With r²SCAN+rVV10, we obtain for a PtSSe/GaS van der Waals bilayer in AbbA CaB stacking, upper PtSSe layer with Se facing GaS, S facing vacuum and Pt in between (sites lettered from the bottom, anions in capitals, strained to a common lattice) (remark: not checked against measurements) a stacking energy relative to AbbA BcA of -5.74 meV per unit cell, an interlayer distance between facing atomic planes of 3.182 Å, a ΔV (top vacuum − bottom vacuum) of -788.6 mV, an interlayer shear mode of rigid layers of 16.0 cm-1, an interlayer breathing mode frequency in the rigid-layer approximation of 27.7 cm-1 and a net number of electrons transferred per unit area from the lower layer to the upper layer of 1.27 ×10¹² cm⁻².